Calculated properties

Within r2SCAN meta-GGA, the (110) surface of Mg$_{2}$Si$_{5}$N$_{8}$ in Pmn2$_{1}$ is found to have an IP of 5.7 eV. The (001) surface of niobium trisulfide-I in P$\bar{1}$ was studied in r²SCAN+D4, where its IP equals 5.0 eV. Within r²SCAN+rVV10, the (110) surface of AlLa$_{3}$O$_{6}$ in Cmc2$_{1}$ is found to have an IP of 4.8 eV. Within r2SCAN meta-GGA, the (010) surface of sodium ditungstate (Na$_{2}$W$_{2}$O$_{7}$) in Cmc2$_{1}$ is found to have an IP of 6.7 eV. Within r²SCAN+U, the (100) surface of low-temperature orthorhombic NiLa$_{2}$O$_{4}$ is found to have an IP of 5.2 eV. The (0001) surface of In2S3 in R-3c was studied in r²SCAN+rVV10, where its IP equals 7.0 eV. Within r2SCAN meta-GGA, the (0001) surface of α-gallium oxide is found to have an IP of 7.0 eV. The (111) surface of pyrite-type tin dioxide was studied in r2SCAN meta-GGA, where its IP equals 8.0 eV. When SnO2 (P42/mnm) is measured, the ionisation energy is 7.9 eV (valence band maximum relative to vacuum). Within r²SCAN+rVV10, the (0001) surface of Y$_{2}$CI$_{2}$ in P$\bar{3}$m1 is found to have an IP of 5.4 eV. Within r²SCAN+rVV10, the (100) surface of lithium metagermanate (Li$_{2}$GeO$_{3}$) in Cmc2$_{1}$ is found to have an IP of 6.5 eV. Within r2SCAN meta-GGA, the (111) surface of cubic magnesium silicide is found to have an IP of 3.4 eV. Within r2SCAN meta-GGA, the (001) surface of Ru$_{3}$BaO$_{9}$ in P2$_{1}$/m is found to have an IP of 4.8 eV. The (001) surface of Ag2CdSnS4 in I-42m was studied in r²SCAN+rVV10, where its IP equals 5.5 eV. Within r2SCAN meta-GGA, the (100) surface of Ta$_{2}$ZnN$_{4}$ in Fd$\bar{3}$m is found to have an IP of 5.0 eV. The (201) surface of bonaccordite (Ni$_{2}$FeO$_{5}$B) was studied in r²SCAN+U, where its IP equals 5.5 eV. The (0001) surface of CuK$_{5}$As$_{2}$ in P6$_{3}$/mmc was studied in r²SCAN+rVV10, where its IP equals 1.8 eV. Within r2SCAN meta-GGA, the (010) surface of neodymium orthoantimonate (NdSbO$_{4}$) in C2/c (remark: 4f levels left out) is found to have an IP of 7.2 eV. The (110) surface of NbCu$_{3}$O$_{4}$ in I$\bar{4}$2m was studied in r2SCAN meta-GGA, where its IP equals 5.5 eV. The (010) surface of CuCdAlS3 in Cm was studied in r2SCAN meta-GGA, where its IP equals 5.4 eV. The (010) surface of BaNd2NiO5 in Immm was studied in r²SCAN+U (remark: 4f levels left out), where its IP equals 5.4 eV. Within r2SCAN meta-GGA, the (0001) surface of BaAl$_{2}$O$_{7}$B$_{2}$ in R32 is found to have an IP of 4.0 eV. Within r2SCAN meta-GGA, the (01-12) surface of Sr9Pb3O2 in P-3m1 is found to have an IP of 2.0 eV. Within r2SCAN meta-GGA, the (100) surface of Cu$_{3}$O$_{5}$B in P2$_{1}$/c is found to have an IP of 6.2 eV. The (010) surface of monoclinic Ga2S3 in Cc was studied in r2SCAN meta-GGA, where its IP equals 6.3 eV.